Computed values

We ran PBE+D3(BJ) on a sheet of TaSe2 (P63/mmc) (thickness 1 layer) and found that its density of states at the Fermi energy is 0.905 states/eV per atom.
We ran LDA on FeNbSe4 (Cm) and found that its density of states at the Fermi energy is 0.369 states/eV per atom.
When the (001) surface of TaSi2 (I4/mmm) (4.1 Å film) is calculated with PBEsol, the density of states at the Fermi energy is 0.852 states/eV per atom.
When a (001) film of PdAg2 (about 9 Å thick ({110} on the underlying cubic axes), with Au for the outermost Ag) is calculated with LDA, the density of states at the Fermi energy is 0.336 states/eV per atom.
We ran optB86b-vdW on a sheet of TiPS3 (R-3) (thickness 1 layer) (remark: doubtful) and found that its density of states at the Fermi energy is 0.613 states/eV per atom, its electron spin polarization in an energy window around EF is 27.40 % and its max. atomic spin moment ms is 0.587 μ_B.
When the VCoCu (010) surface (Imm2) (thickness t = 3.5 Å) is calculated with r²SCAN+rVV10, the density of states at the Fermi energy is 0.843 states/eV per atom.
We ran LDA on B27 TiSi and found that its density of states at the Fermi energy is 0.263 states/eV per atom.
When the FeTi2S2Se2 (010) surface (C2/m) (thickness t = 8.4 Å) is calculated with PBE (remark: doubtful), the density of states at the Fermi energy is 0.734 states/eV per atom.